{"compound": "LiAlPo2", "space_group": "P-4m2", "method": "r²SCAN", "r2SCAN starting-point direct band gap [eV]": 1.06}
{"compound": "chalcopyrite CuGaSe₂", "measured": "band gap = 1.68 eV (bulk)", "method": "r²SCAN", "r2SCAN starting-point direct band gap [eV]": 0.56}